Within scalar-relativistic r²SCAN, a single gas-phase pair of neutral B and Hg atoms (lowest electronic state found) is found to have an ε_HOMO(R = 0.5 Å) of -4.77 eV, an ε_HOMO(R = 0.6 Å) of -5.26 eV, an ε_HOMO(R = 0.7 Å) of -4.41 eV, an ε_HOMO(R = 0.8 Å) of -4.33 eV, an ε_HOMO(R = 0.9 Å) of -4.37 eV and an ε_HOMO(R = 1 Å) of -4.46 eV. gaseous GaMe2(NH2) was studied in PBE0-D3(BJ), where its magnitude of the dipole moment equals 0.13 D, its ε_HOMO equals -7.02 eV, its theoretical HOMO-LUMO energy gap equals 6.63 eV, its E_ZPE equals 254.1 kJ/mol, its standard-state entropy at 298 K equals 360 J/(mol K) and its harmonic vibrational frequency of the most intense IR band equals 271 cm⁻¹. wurtzite-structure GaN with 8.33% of its cation sites occupied by Y ((0001) film at +3% biaxial strain, one quasi-random Ga44Y4N48 cell, uniform polarization reversal through the layered hexagonal structure) was studied in HSE06 on r²SCAN+rVV10 geometries (remark: not checked against measurements), where its switching barrier E_b equals 381.6 meV per formula unit. Mg on Si's site next to S on O's site in alpha-quartz SiO2 (space group P3221) (charge -2, atom: O with 1 Si at 1.56 Å and 1 Mg at 1.89 Å, 1.9 Å from the defect) was studied in HSE06 ΔSCF on r²SCAN geometries (remark: such values missed their lab check), where its O 1s core-level binding energy shift from the defect-free crystal equals -4.25 eV. An interstitial tungsten atom in cubic gallium arsenide (neutral, 1e20 defects/cm³) was studied in r²SCAN + T-matrix and Boltzmann transport (remark: this method missed its lab check), where its average rate of phonon scattering by defects at 0.5 THz from bond-stiffness changes alone equals 0.052 ns⁻¹, its average rate of phonon scattering by defects at 1 THz from bond-stiffness changes alone equals 1.2 ns⁻¹, its average rate of phonon scattering by defects at 1.5 THz from bond-stiffness changes alone equals 27 ns⁻¹, its average rate of phonon scattering by defects at 2 THz from bond-stiffness changes alone equals 140 ns⁻¹, its average rate of phonon scattering by defects at 3 THz from bond-stiffness changes alone equals 99 ns⁻¹ and its average rate of phonon scattering by defects at 4 THz from bond-stiffness changes alone equals 110 ns⁻¹. A germanium-vacancy complex (Ge_Si–V_Si) in diamond cubic silicon (space group Fd-3m, No. 227) (charge +1, spin 1/2, about Cs symmetry, nucleus: Si with 4 Si at 2.35 to 2.36 Å, 3.84 Å from the atom with the most spin, mean of 2 alike) was studied in PBEsol on HSE06 geometries (remark: sensitive to the k-mesh), where its N↑ − N↓ in the atom's Voronoi cell equals 0.033 electrons. a Si dangling bond (backed by two Ge and one O) near the interface of HfO2/SiO2 on Si0.75Ge0.25(001) strained to Si (0.4 Å into the Si0.75Ge0.25 from interface 4, the lower (001) face of Si0.75Ge0.25 against SiO2, total charge 0, reaction: among the atoms of Si-Cl + H2O, a step that breaks Si-Cl and forms Si-O, Hf-Cl and Cl-H) was studied in r²SCAN + harmonic transition-state theory (remark: one path at one site in one model; a more direct path may be much lower; only H's modes are counted, with one too many at the saddle; no tunnelling; not checked against measurements), where its H/D KIE for the reverse step at 125 °C equals 0.6 and its H/D KIE for the reverse step at 400 °C equals 0.7. An O atom (bonded to 1 In, 2 Ga and 1 Zn; 2.81 Å from the defect) at an O vacancy (charge 0; the missing O was bonded to 1 In, 1 Ga and 2 Zn; nearest metals In at 1.5 Å, Ga at 1.8 Å, Zn at 2.2 Å, Zn at 2.7 Å and Ga at 3.5 Å) in amorphous InGaZnO4 (cooled at 3 K/ps) was studied in LAK on r²SCAN geometries (remark: such values missed their lab check; a learned potential made the glass; includes a lasting rearrangement of the glass), where its C_Q(¹⁷O) equals -2.87 MHz. gaseous HfH(NMe2)2 (name: bis(dimethylamido)hydridohafnium) was studied in ωB97M-V//ωB97X-D3(BJ), where its weight of Hf-centered 5d orbitals in the relaxed anion's excess-electron orbital equals 52 %, its weight of Hf-centered 6s orbitals in the relaxed anion's excess-electron orbital equals 33 %, its proportion of the additional electron's orbital in the relaxed negative ion not described by the free atoms' occupied shells equals 10 % and its rms radius of the anion orbital holding the extra electron after geometry relaxation equals 2.4 Å. the reaction Ti(CH3CH(CH3)O)3(NH)* → Ti(CH3CH(CH3)O)3N* + H* on N/Ti-terminated TiN(100) was studied in rev-vdW-DF2 (remark: this method puts whole depositions too far uphill), where its reaction energy E_rxn, non-interacting separate adsorbates equals 0.98 eV. Within ωB97M-V//PBE0-D3(BJ), the gas-phase reaction Zr(NMe2)3(NEt2) → ZrH(NMe2)3 + EtN=CHMe (remark: not checked against measurements; the saddle lies below the separated products) is found to have a H_TS − H_reactants at 298 K, single step of 147.8 kJ/mol, a single-step Gibbs free energy barrier at 298 K and 1 bar of 152 kJ/mol, a single-step Gibbs free energy barrier at 500 K and 1 bar of 154 kJ/mol and a single-step Gibbs free energy barrier at 700 K and 1 bar of 156 kJ/mol. Within r2SCAN, a vacancy–hydrogen defect pair (V_Si–H_i) in 4H-silicon carbide (4H polytype, charge -3, on the Si site with 4 C at 1.88 to 1.89 Å) is found to have a Bader effective charge of an individual C atom at a distance of 1.5 Å from the defect center of -2.23 e, a Bader effective charge of an individual C atom at a distance of 2.2 Å from the defect center of -2.64 e, a ⟨q_Bader⟩ over 2 C atoms at 2.3 Å from the defect centre of -2.65 e, a ⟨q_Bader⟩ over 3 Si atoms at 2.7 Å from the defect centre of 2.74 e, a Bader effective charge of an individual C atom at a distance of 3.0 Å from the defect center of -2.73 e and a ⟨q_Bader⟩ over 5 Si atoms at 3.1 Å from the defect centre of 2.74 e. the aqueous cleavage of the Si-Si bond of SiH(OH)-SiH2 in the ring SiH(OH)(SiH2)3 (a cluster model of amorphous silicon) by water (3 further explicit waters, in pure water, direct path with no adduct) was studied in ωB97M-V/C-PCM//B3LYP-D4 (remark: this method missed its lab check), where its Gibbs free energy barrier at 25 °C (largest rise from the reactants or any preceding minimum) equals 67.8 kJ/mol and its log10 of the per-bond transition state theory rate in s⁻¹ at 25 °C in pure H2O equals 0.9. The recoil ejection of Re from the surface of bare Re(0001) surface (kick along the outward normal to the Re atom, which has 9 Re-Re bonds to the surface and is outermost, 0.79 nm² cell at 0 K) was studied in r2SCAN, where its mean length of its Re-Re bonds to the surface (before the kick) equals 2.71 Å, its QTAIM charge of the kicked Re atom prior to the kick equals -0.06 e and its mean partial charge from Bader analysis on the rhenium attached to it before momentum transfer equals -0.02 e. ScCpCl adsorbed on Sc/Si-terminated ScSi(010) (axes c < a < b) was studied in RPBE//rev-vdW-DF2 (remark: the same calculation in rev-vdW-DF2 missed its lab check; the program warned about an electronic state), where its formation energy ΔE_f with respect to solid scandium and gaseous CH4, HCl and H2 equals 2.91 eV. the gas-phase dissociative electron attachment e⁻ + AlMe2(CH2Ph) → AlMe(CH2Ph) + CH3⁻ was studied in ωB97M-V//ωB97X-D3(BJ) (remark: not checked against measurements), where its thermodynamic energy threshold E_thr at 0 K equals 3.59 eV.